1. Na5Dy4Si4O16F in I-4, #82: r2SCAN Raman shift of the strongest line 858 cm⁻¹, percentage contribution of the strongest mode to the total integrated Raman intensity 27, absolute Raman scattering efficiency of the strongest line 29 ×10⁻⁹ per cm per sr, sum of the scattering efficiencies of all Raman lines 110 ×10⁻⁹ per cm per sr, Tr(ε_∞)/3 2.97
2. La2Se2S in Cmc21, #36: r2SCAN+rVV10 and r2SCAN Raman shift of the strongest line 79 cm⁻¹, percentage contribution of the strongest mode to the total integrated Raman intensity 16, absolute Raman scattering efficiency of the strongest line 290 ×10⁻⁹ per cm per sr, sum of the scattering efficiencies of all Raman lines 1900 ×10⁻⁹ per cm per sr, Tr(ε_∞)/3 7.23
3. C15 Laves phase BaRh2: r2SCAN Raman shift of the strongest line 121 cm⁻¹
4. Sr6N2Te3 in I4/mmm, #139: r2SCAN+rVV10 and r2SCAN Raman shift of the strongest line 168 cm⁻¹, percentage contribution of the strongest mode to the total integrated Raman intensity 32, absolute Raman scattering efficiency of the strongest line 890 ×10⁻⁹ per cm per sr, sum of the scattering efficiencies of all Raman lines 2800 ×10⁻⁹ per cm per sr, Tr(ε_∞)/3 5.79
5. ordered Sb2Se1.5S1.5 in Pmc21, #26: r2SCAN+rVV10 and r2SCAN Raman shift of the strongest line 207 cm⁻¹, percentage contribution of the strongest mode to the total integrated Raman intensity 20, absolute Raman scattering efficiency of the strongest line 27000 ×10⁻⁹ per cm per sr, sum of the scattering efficiencies of all Raman lines 140000 ×10⁻⁹ per cm per sr, Tr(ε_∞)/3 13.53
6. YBiSe3 in R3m, #160: r2SCAN+rVV10 and r2SCAN Raman shift of the strongest line 82 cm⁻¹, percentage contribution of the strongest mode to the total integrated Raman intensity 36, absolute Raman scattering efficiency of the strongest line 8100 ×10⁻⁹ per cm per sr, sum of the scattering efficiencies of all Raman lines 23000 ×10⁻⁹ per cm per sr, Tr(ε_∞)/3 9.58
7. ordered Cd0.5Zn0.5Te in P-4m2, #115: r2SCAN+rVV10 and r2SCAN Raman shift of the strongest line 138 cm⁻¹, percentage contribution of the strongest mode to the total integrated Raman intensity 66, absolute Raman scattering efficiency of the strongest line 120 ×10⁻⁹ per cm per sr, sum of the scattering efficiencies of all Raman lines 180 ×10⁻⁹ per cm per sr, Tr(ε_∞)/3 7.69
8. SmPd2Al3 in P6/mmm, #191: r2SCAN Raman shift of the strongest line 127 cm⁻¹
9. ZrSnS3 in Pnma, #62: r2SCAN+rVV10 and r2SCAN Raman shift of the strongest line 330 cm⁻¹, percentage contribution of the strongest mode to the total integrated Raman intensity 22, absolute Raman scattering efficiency of the strongest line 5500 ×10⁻⁹ per cm per sr, sum of the scattering efficiencies of all Raman lines 25000 ×10⁻⁹ per cm per sr, Tr(ε_∞)/3 8.49
10. PbB2O3F2 in P31m: r2SCAN Raman shift of the strongest line 139 cm⁻¹, percentage contribution of the strongest mode to the total integrated Raman intensity 40, absolute Raman scattering efficiency of the strongest line 35 ×10⁻⁹ per cm per sr, sum of the scattering efficiencies of all Raman lines 88 ×10⁻⁹ per cm per sr, Tr(ε_∞)/3 3.24
11. La2Mo2O9 (LAMOX) in P1, #1: r2SCAN Raman shift of the strongest line 850 cm⁻¹, percentage contribution of the strongest mode to the total integrated Raman intensity 6, absolute Raman scattering efficiency of the strongest line 130 ×10⁻⁹ per cm per sr, sum of the scattering efficiencies of all Raman lines 2100 ×10⁻⁹ per cm per sr, Tr(ε_∞)/3 4.37
12. ordered MgTe0.75Se0.25 in R3m, #160: r2SCAN+rVV10 and r2SCAN Raman shift of the strongest line 282 cm⁻¹, percentage contribution of the strongest mode to the total integrated Raman intensity 27, absolute Raman scattering efficiency of the strongest line 33 ×10⁻⁹ per cm per sr, sum of the scattering efficiencies of all Raman lines 120 ×10⁻⁹ per cm per sr, Tr(ε_∞)/3 4.83